PET-OMat-S (machine-learned potential) run on W2TiTa (Pm-3m) finished: isotropic aggregate VS = 1.525 km/s, Debye temperature from elastic wave velocities = 202.0 K
PBEsol run on Ga3Co2Fe (P4/mmm) finished: isotropic aggregate VS = 3.248 km/s, Debye temperature from elastic wave velocities = 478.3 K
PET-OMat-S (machine-learned potential) run on GaInNi6N (P42/mmc) finished: isotropic aggregate VS = 2.424 km/s, Debye temperature from elastic wave velocities = 359.4 K
PET-OMat-S (machine-learned potential) run on Mo2Nb4Si3Ge (Immm) finished: isotropic aggregate VS = 3.713 km/s, Debye temperature from elastic wave velocities = 490.4 K
HSE06 run on PdFeS2 (P-6m2), on the lattice of VPdS2 finished: isotropic aggregate VS = 2.554 km/s, Debye temperature from elastic wave velocities = 341.2 K
SevenNet-l3i5 (machine-learned potential) run on Hg3MgSe4 (Pc) finished: isotropic aggregate VS = 1.422 km/s, Debye temperature from elastic wave velocities = 153.3 K
BEEF-vdW run on LiAuSe (Cmcm) (remark: doubtful: it relaxed to a cell whose proportions differ from the given one's by over 8%) finished: isotropic aggregate VS = 0.986 km/s, Debye temperature from elastic wave velocities = 112.1 K
PBEsol run on PdIr3Ce2Si4 (P-4m2) finished: isotropic aggregate VS = 2.348 km/s, Debye temperature from elastic wave velocities = 306.7 K
HSE06 run on VCr (Imma) finished: isotropic aggregate VS = 3.597 km/s, Debye temperature from elastic wave velocities = 525.0 K
PET-OMAD-S (machine-learned potential) run on SnInCu (Fmm2) finished: isotropic aggregate VS = 1.570 km/s, Debye temperature from elastic wave velocities = 190.8 K
HSE06 run on Ta2Mn4GeSi (P4/mmm) (remark: doubtful: it relaxed to a cell whose proportions differ from the given one's by over 8%) finished: isotropic aggregate VS = 2.546 km/s, Debye temperature from elastic wave velocities = 336.3 K
PET-OMAD-S (machine-learned potential) run on Sb4As2SeS2 (P1), P1 order finished: isotropic aggregate VS = 1.602 km/s, Debye temperature from elastic wave velocities = 175.6 K